DFT results

Compound & System & Functional & Remark & Core-level Mo 3d5/2 binding-energy shift (relative to Mo bonded to 4 N in gaseous Mo(NtBu)2(NMe2)2) [eV] & Initial-state part of the Mo 3d5/2 shift (relative to Mo bonded to 4 N in gaseous Mo(NtBu)2(NMe2)2) [eV] & Final-state (screening) part of the Mo 3d5/2 shift (relative to Mo bonded to 4 N in gaseous Mo(NtBu)2(NMe2)2) [eV] \\
\hline
(101)-oriented α-cristobalite SiO$_{2}$ with a single-silanol surface concentration of 4.9 × 10¹⁴ cm⁻² & Mo atom (in C10H23MoN3; bonded to 3 N, and to O of the surface) of the adsorbed product of the step O-Mo(NtBu)2(NMe2)* + O → O-Mo(NtBu)2(NMeCH2)* + OH (earlier: Mo(NtBu)2(NMe2)2 binds at O-H and loses NMe2 as HNMe2), coverage = 0.61/nm2 & r2SCAN ΔSCF on r2SCAN+rVV10 geometries & not checked against measurements; the product may have lower forms; about the mean of a spin-split line; less sure for a transition metal in a compound & 0.40 & 0.99 & -0.59 \\